First-principles data

formula	space group	method	remark	bulk modulus [GPa]
CoPd2Ni5	Immm, no. 71	EAM (force field)	-	162
HfTi5Zr2O2	I4/mmm, no. 139	MACE-MPA-0 (machine-learned potential)	-	125
MgMnBi2S4Cl2	C2/m	PET-OMat-S (machine-learned potential)	not the ground state	34
Ca2Sc2AlSe6	C2/m, no. 12	PBEsol	-	51
MgHgZn6SeSTe6	Cm	SevenNet-l3i5 (machine-learned potential)	-	45
Sc5Cu4Al	P4/mmm	PBEsol	-	94
Fr5HF4	I4/m, no. 87	PET-MAD-S 1.6 (machine-learned potential)	-	23
Sr4TeS3	Pm-3m, no. 221	PBEsol	-	47